We ran PET-OMat-S+D3(BJ) (machine-learned potential) on hexagonal BaPb2Br3I3 (space group P-6, No. 174) (remark: doubtful: the cell and its end members may not have kept one structure) and found that its BaBrI–PbBrI mixing energy (P-62m endmembers as reference) is 7.403 meV per atom.
We ran r²SCAN on neutral N_i in monoclinic ZrV6Sn4 (space group C2/m, No. 12) (33-atom simulation cell) and found that its density of electronic states g(E) within roughly 0.4 eV on either side of the Fermi level is 0.617 states/eV per atom.
When Al3GaN4 (space group I-42m) is calculated with MACE-MPA-0 (machine-learned potential), the G_Hill is 113.0 GPa, the E_Hill is 283.0 GPa, the elastic modulus C11 is 278.9 GPa, the elastic modulus C12 is 147.3 GPa, the elastic modulus C13 is 146.8 GPa and the elastic modulus C33 is 276.0 GPa.
We ran r²SCAN on monoclinic Sc2HfTaC4 (space group P2/m, No. 10) and found that its density of electronic states g(E) within roughly 0.4 eV on either side of the Fermi level is 0.314 states/eV per atom.
We ran r²SCAN on neutral Cd_Hg (next to 3 S and 1 Te) in monoclinic ordered Cd0.5Hg0.5S0.75Te0.25 (space group Pm, No. 6) (32-site supercell, all Δμ = 0 relative to the elemental phases) and found that its E_form is -1.09 eV.
We ran LDA on an isolated sheet of monoclinic Ge2PtS2Te2 (space group C2/m, No. 12) (1L nanosheet) and found that its theoretical direct band gap is 1.069 eV.
We ran HSE on neutral Se_P in monoclinic Sc4PSe2S (space group P2/m, No. 10) (32-site supercell, all Δμ = 0 relative to the elemental phases) (remark: doubtful: it includes the strain energy of another functional's geometry) and found that its E_form is 0.38 eV.
We ran PET-OMAD-S (machine-learned potential) on neutral V_In in cubic Mg6In2N (space group Fm-3m, No. 225) (72-site supercell, all Δμ = 0 relative to the elemental phases) and found that its E_form is 0.87 eV.